First-principles data

r²SCAN+rVV10 on r²SCAN geometries run on CoSi₂ [Fm3̄m, cubic], cleavage along a (111) plane doped with Pd at Co sites, fluorite-type structure, 2.05 Pd per nm² (1 per 4 primitive surface cells), charge-neutral cell, cleaved between atomic planes 1.53 Å apart, Si-terminated on both sides (remark: not checked against measurements) finished: change in the rigid work of separation per Pd atom (from the pure crystal's) = -0.63 eV, peak traction (in rigid separation, estimated at r2SCAN's peak opening) = 29.8 GPa, relative change in the peak traction (from the pure crystal's, estimated at r2SCAN's peak opening) = -6.4 %